Calculations on the reaction C3H4F3S* + H* → CF3C2H4SH at a full inhibitor layer of CF3C2H4SH (bound by CF3C2H4SH + OH* → C3H4SF3* + H2O; 2.7 per nm²) on amorphous Al2O3 with 7.2 OH per 100 Å² of surface (slab cell with a surface area of 1.11 nm²) with transition-state theory on optB88-vdW//r²SCAN+rVV10 (remark: r2SCAN+rVV10 missed its lab check on layers' densities and losses; one patch of a glass that a learned potential made; the loss may only thin the layer; the slab has a lower form) yield a lg(r_net / s⁻¹) per site, competing pathways excluded, T = 150 °C of 4.4, a lg(r_net / s⁻¹) per site, competing pathways excluded, T = 250 °C of 7.1, a lg(r_net / s⁻¹) per site, competing pathways excluded, T = 350 °C of 8.9 and a lg(r_net / s⁻¹) per site, competing pathways excluded, T = 450 °C of 10.2.
With r²SCAN molecular dynamics, we obtain for the recoil ejection of SiH from the surface of Si0.5Ge0.5(100)-(2×1):H surface with one H bonded to each dimer atom (SiH recoiling as a unit along the outward normal, bound to the surface by 3 Si–Ge bonds, its Si initially 1.47 Å below the uppermost atom, 1.22 nm² supercell at 0 K) (remark: not checked against measurements) an energy threshold for recoil-induced ejection (E_thr) of 8.15 eV and a ratio of the recoil energy threshold to the removal energy with atoms held fixed of 1.25.
With ωB97X-D3(BJ), we obtain for WF6 + H2O2 → W(OOH)F5 + HF (gas-phase protonolysis) a molar reaction entropy ΔrS at T = 298 K and p = 1 bar of -11.0 J/(mol K) and a ZPE correction to ΔH_rxn of -2.4 kJ/mol.
With LC-ωPBE-D3(BJ)/SMD//B3LYP-D4, we obtain for the aqueous SiF3-OPO(OH)2 + H2O reaction (Si–O cleavage, cluster model of phosphosilicate glass) (model with 3 extra explicit waters, reacting associatively in pure water) (remark: this method missed its lab check; the change with temperature is unreliable) a log10 of the pseudo-first-order Eyring rate constant per bond in s⁻¹ at 80 °C in pure water of 9.3 and a log10 of the pseudo-first-order Eyring rate constant per bond in s⁻¹ at 160 °C in pure water of 10.0.
With r²SCAN+rVV10, we obtain for Zn/Ta co-doped rocksalt GaN with 4.17% Zn and 2.08% Ta on the cation sites (cell and ions relaxed to zero stress, single Ga45Zn2TaN48 SQS cell) (remark: not checked against measurements) a lattice parameter a of 4.222 angstrom.
Calculations on bis(ethylcyclopentadienyl)ruthenium adsorbed on a full inhibitor layer of (dimethylamino)trimethylsilane (bound by SiMe3(NMe2) + H* → SiC3H9* + C2H7N; 3.4 per nm²) on OH- and H-passivated Si(100)-(2×1) with one of each on every dimer and the OH groups lined up on a single side of the row (slab cell with a surface area of 1.18 nm²) with transition-state theory on ωB97M-V//r²SCAN+rVV10 (remark: not checked against measurements; crowded by its periodic images; with estimated vibrations) yield an activation energy of non-dissociative desorption at 250 °C (Arrhenius) of 0.66 eV, a log10 k_des (k_des in s⁻¹) for desorption of the intact molecule at 150 °C of 10.4, a log10 k_des (k_des in s⁻¹) for desorption of the intact molecule at 250 °C of 11.9 and a log10 k_des (k_des in s⁻¹) for desorption of the intact molecule at 350 °C of 12.9.
Calculations on gaseous CoCp(C2H4)2 with PBE0-D3(BJ) yield a shortest center-to-ligand Co-C distance of 2.006 angstrom, a maximum Co-C distance between the central atom and its ligands of 2.092 angstrom, a central Co atomic charge from intrinsic atomic orbitals of 0.87 e and a q_Bader(Co), central atom of 0.67 e.
Calculations on Al2CaSi2 (P-3m1, #164) (r2SCAN lattice parameters and atomic positions) with DFT-HSE06 (remark: its Fermi surface is small, so slight doping could change this greatly) yield a (ρ₀λ)_a, constant mean free path of 213 ×10⁻¹⁶ Ω m², a ρλ along the c axis at constant λ of 549 ×10⁻¹⁶ Ω m² and a ratio λ/⟨σ⟩ of mean free path to direction-averaged conductivity (constant λ) of 268 ×10⁻¹⁶ Ω m².
With DFT-r2SCAN, we obtain for an O atom (bonded to 3 In and 1 Zn; 3.86 Å from the defect) at an O vacancy holding two H (charge +2; as one H on metal and a hydroxyl; the missing O was bonded to 4 In; nearest metals In at 2.0 Å, In at 2.3 Å, In at 2.4 Å, In at 2.7 Å and In at 3.6 Å) in amorphous In-Ga-Zn-O (In:Ga:Zn = 2:1:1) (remark: not checked against measurements; a learned potential made the glass; without the cell's charged background, about 0.2 eV higher per unit of positive charge; with the core hole its sign may differ) an initial-state O 1s core-level shift (CLS) from the mean O binding energy in the defect-free film of 0.52 eV and a ΔEB(O 1s, initial state) with respect to the same site in the defect-free cell of 0.01 eV.
Calculations on the gas-phase ion-pair formation e⁻ + Ir(allyl) → Ir⁻ + allyl⁺ + e⁻ with B2GP-PLYP-D3(BJ)//ωB97X-D3(BJ) (remark: not checked against measurements; includes a large, rough spin-orbit shift) yield a thermochemical threshold Eth(0 K) of 9.83 eV.
Calculations on the reaction O-H* + HfCp2Cl2 → O-Hf(C5H5)Cl2* + CpH (HfCp2Cl2 = dichlorobis(cyclopentadienyl)hafnium) at a full inhibitor layer of aniline (bound by aniline + OH* → C6H6N* + H2O; 4.2 per nm²) on amorphous HfO2 with 6.7 OH per 100 Å² of surface (in-plane cell area 1.19 nm², pressure of the gas 10 Pa) with transition-state theory on ωB97M-V//r²SCAN+rVV10 (remark: not checked against measurements; from a constrained structure, not a true saddle; one patch of a glass that a learned potential made; the final products' energy is unknown; with estimated vibrations) yield a lg(r_net / s⁻¹) per site, competing pathways excluded, T = 150 °C of -59.4, a lg(r_net / s⁻¹) per site, competing pathways excluded, T = 250 °C of -48.5 and a lg(r_net / s⁻¹) per site, competing pathways excluded, T = 350 °C of -41.1.
Calculations on the gas-phase reaction Mo(NtBu)2Et2 → Mo(NtBu)2Et + Et with ωB97M(2)//PBE0-D3(BJ) yield a bond dissociation enthalpy at 298 K of 266.7 kJ/mol.
Calculations on the CO adsorbate on a Ni/Si-terminated NiSi(010) slab (bulk axes b < a < c) with r²SCAN+rVV10//rev-vdW-DF2 (remark: the same calculation in rev-vdW-DF2 missed its lab check on binding energies) yield a harmonic free energy of adsorption at 10 Pa and 200 °C of -0.21 eV, a harmonic free energy of adsorption at 10 Pa and 300 °C of 0.01 eV and a harmonic free energy of adsorption at 10 Pa and 400 °C of 0.24 eV.
With DFT-HSE06, we obtain for a substitutional nitrogen impurity (N_O) in amorphous InGaZnO4 (first shell of the O site before the defect is introduced: Ga at 1.83 Å, Zn at 1.93 and 1.96 Å) (remark: a learned potential made the glass; not checked against measurements, and a related check on crystals missed; a single hole may be bound too weakly; one site in one model; includes a lasting rearrangement of the glass) an effective two-electron correlation energy (U_eff) of 0.78 eV.
Calculations on Cu on N's site in V2N (P-31m) (the lowest of the inequivalent sites) with optB86b-vdW on r²SCAN geometries (remark: not checked against measurements) yield an E_sol(Cu) vs. bulk Cu and N2 of 6.89 eV.
Calculations on the band of the Si-O stretch of OH bonded to Hf and Si (mixed with the motion of the slab's own bonds; one mode per cell) at the reacting site before the step O-HfCl3* + NH3 → O-HfCl2(NH2)* + HCl (earlier: HfCl4 binds at O-H and loses Cl as HCl) on SiO2(101) (α-cristobalite, 4.9 single silanols/nm²) (A_cell = 1.6 nm²) with rev-vdW-DF2 (remark: not checked against measurements; less sure, as it couples to atoms that were held) yield an infrared intensity per cell for polarization perpendicular to the surface of 47 km/mol.
With ωB97M-V//ωB97X-D3(BJ), we obtain for gaseous Ta(NtBu)F (name: (tert-butylimido)fluorotantalum) (remark: spin-contaminated) an electronic energy difference (triplet minus singlet) of 0.38 eV.
With PBE0-D3(BJ) on r²SCAN+rVV10 geometries, we obtain for the reaction Si-O + H2O → Si-OH + H-O of one molecule with one Si-O bond in B- and P-doped silica glass with B:P:Si = 3:2:14 (simulated as Si28B6P4O75) (single reaction site chosen for low E_product, 1.65 Å bond, first shell of attacked Si: 4 O, of leaving O: 1 P and 1 Si, θ(Si–O–P) = 137°) (remark: barely checked against measurements; the glass is a bond-switching model; probably about 0.2 eV too low, to judge by coupled cluster on molecules) a transition state energy ETS (referenced to the free gas and pristine glass) of 0.69 eV and a barrier height from the molecule's lowest-energy configuration adjacent to the bond of 0.61 eV.
Calculations on gaseous GaMe3(OH2) (name: aquatrimethylgallium) with ωB97M-V//ωB97X-D3(BJ) (remark: not checked against measurements; the ion is at best metastable) yield an anion vertical detachment energy (anion consists of loosely bound fragments) of 1.05 eV.
Calculations on the reaction TiCpCl3* + AlCl3* → TiCpCl2* + AlCl4* on Al-terminated γ-TiAl(110) with rev-vdW-DF2 (remark: this method puts whole depositions too far uphill) yield a surface reaction energy ΔE, each adsorbate in its own cell of -0.60 eV.
With HSE06 on r²SCAN+rVV10 geometries, we obtain for polar orthorhombic (Pca21) Hf0.5Zr0.5O2 with Y on 3.12% of the cation sites, Ga on 3.12% of the cation sites and compensating vacancies on 1.56% of the O sites (stress-free, one quasi-random Hf15Zr15YGaO63 cell, uniform polarization reversal with the polar and spacer layers swapping roles) (remark: not checked against measurements; the band's highest image may be no saddle; may be too low, as this method's own top may lie elsewhere; another path to the same state is lower) a ΔEsw (switching barrier) of 50.3 meV per formula unit.
Calculations on single Ni atom on freestanding 1T-PtSe2 monolayer with one Se vacancy in the top Se layer (adsorption site on approach from below) with r²SCAN+rVV10 yield a net atomic charge of Ni from Bader analysis of 0.38 e, a site-projected moment of Ni (Hirshfeld scheme) of 0.29 Bohr magnetons, a total spin moment of the cell of 0 Bohr magnetons, a nearest-neighbor Ni–Pt distance of 2.31 angstrom and a nearest-neighbor Ni–Se distance of 2.49 angstrom.
With PBE0-D3(BJ), we obtain for the gas-phase reaction Cu(hfac)2 → Cu(hfac) + hfac (hfac: hexafluoroacetylacetonato) (remark: not checked against measurements) a bond dissociation enthalpy at 298 K of 319.4 kJ/mol and a ΔS of reaction at T = 298 K and p = 1 bar of 221 J/(mol K).
Calculations on the reaction AlH3Br* + ScBr2* → AlH2Br* + ScHBr2* on the Al/Sc-terminated Al3Sc(111) surface with rev-vdW-DF2 (remark: this method puts whole depositions too far uphill) yield a surface reaction energy ΔE, each adsorbate in its own cell of -0.37 eV.